DFT results

Zn$_2$PtTi in Fm-3m, No. 225, nonmagnetic calculation by r²SCAN -> density 10.86 g/cm³, cohesive energy 3.85 eV/atom, states at Fermi level 0.561 per eV per atom
AlAg$_3$Mg$_4$ in Im-3m, No. 229 by r²SCAN -> density 5.10 g/cm³, energy above competing phases 45 meV/atom, cohesive energy 2.52 eV/atom, states at Fermi level 0.26 per eV per atom
SnHf$_2$P in P6$_3$/mmc, No. 194 by r²SCAN -> density 10.27 g/cm³, energy above competing phases 55 meV/atom, cohesive energy 5.73 eV/atom, states at Fermi level 0.71 per eV per atom
pyrochlore Pt$_2$Nd$_2$O$_7$ by HSE06 -> density 9.39 g/cm³, energy above competing phases -86 meV/atom
Ca7Sc16TiSe32 in C2/m by HSEsol -> density 4.35 g/cm³, energy above competing phases 18 meV/atom
Zr26FeP27 in Fm-3m by r²SCAN -> density 5.44 g/cm³, energy above competing phases 65 meV/atom, cohesive energy 5.97 eV/atom, states at Fermi level 0.45 per eV per atom
KAgO in I4/mmm by r2SCAN+rVV10 -> density 4.21 g/cm³, energy above competing phases -26 meV/atom, cohesive energy 3.20 eV/atom; vs expt.: KAgO (tetragonal, I-4): density 4.01 g/cm³ (directly measured density)
Y$_3$Gd$_5$O$_{12}$ in C2/c, No. 15 by r²SCAN -> density 6.69 g/cm³, energy above competing phases 0 meV/atom, cohesive energy 7.11 eV/atom
Zr$_4$C$_2$O in C2/m, No. 12 by r²SCAN -> density 6.61 g/cm³, energy above competing phases 55 meV/atom, cohesive energy 7.26 eV/atom, states at Fermi level 0.35 per eV per atom
InY$_5$Se$_4$ in I4/m, No. 87 by r2SCAN+rVV10 -> density 5.83 g/cm³, energy above competing phases 0 meV/atom, cohesive energy 5.29 eV/atom, states at Fermi level 0.32 per eV per atom
CdSb-type zinc monoarsenide by r2SCAN+D4 -> density 6.08 g/cm³, energy above competing phases 13 meV/atom
MgNiO3 in P63/mmc by r2SCAN+U -> density 4.34 g/cm³, energy above competing phases 548 meV/atom
Bi$_8$Ga$_{15}$NiP$_8$ in C2, No. 5 by r2SCAN+rVV10 -> density 6.36 g/cm³, energy above competing phases 128 meV/atom, cohesive energy 3.26 eV/atom, states at Fermi level 0.19 per eV per atom
MnZnCa$_3$O$_6$ in R-3c, No. 167 by r2SCAN+rVV10 -> density 4.46 g/cm³, energy above competing phases -6 meV/atom, cohesive energy 5.36 eV/atom
Zn7CoTa16N32 in P1 by r²SCAN -> density 9.58 g/cm³, energy above competing phases 37 meV/atom, cohesive energy 6.26 eV/atom
GaIrLa$_2$ in P2$_1$/m, No. 11 by r²SCAN -> density 8.52 g/cm³, energy above competing phases 38 meV/atom, cohesive energy 5.20 eV/atom, states at Fermi level 0.80 per eV per atom
Al$_{18}$In$_{17}$MnP$_{36}$ in Pm, No. 6 by r2SCANh -> density 3.66 g/cm³, energy above competing phases 28 meV/atom
CuLi$_2$As in P6$_3$/mmc, No. 194 by r²SCAN -> density 4.27 g/cm³, energy above competing phases -15 meV/atom, cohesive energy 3.07 eV/atom, states at Fermi level 0.08 per eV per atom
AlIn$_2$Sb$_3$ in I-4m2, No. 119 by r²SCAN -> density 5.19 g/cm³, energy above competing phases 10 meV/atom, cohesive energy 2.92 eV/atom
Cd4Te3Se in Pmm2 by r²SCAN -> density 5.65 g/cm³, energy above competing phases 8 meV/atom, cohesive energy 2.31 eV/atom
Ni2InGe in P21/m by r²SCAN -> density 8.35 g/cm³, energy above competing phases 48 meV/atom, cohesive energy 4.10 eV/atom, states at Fermi level 0.39 per eV per atom
Cu$_3$BaSb$_2$ in C2/m, No. 12 by r²SCAN -> density 7.06 g/cm³, energy above competing phases 44 meV/atom, cohesive energy 3.55 eV/atom, states at Fermi level 0.27 per eV per atom
SnGa$_2$MgN$_4$ in Pc, No. 7 by r²SCAN -> density 5.60 g/cm³, energy above competing phases 14 meV/atom, cohesive energy 4.29 eV/atom
CaSi7N10 in Pc by r²SCAN -> density 2.94 g/cm³, energy above competing phases 54 meV/atom, cohesive energy 5.87 eV/atom